First-principles data

tetragonal GaHg2CuS4 in I-4, tetragonal / DFT-r2SCAN / volume 22.0 Å³/atom
orthorhombic Cd3HgTe2Se2 in Pmn2_1, orthorhombic / r2SCAN+rVV10 / density 6.27 g/cm³ / energy above competing phases 32 meV/atom / cohesive energy 2.39 eV/atom
orthorhombic Sc5As4Se in Immm, orthorhombic, V_Se (q = 0) / DFT-r2SCAN / change of the net moment by a vacancy 0.00 μB
hexagonal TiHf11Mg11NaB48 in P6/mmm, hexagonal / DFT-PBEsol / net magnetic moment 0.00 μB/atom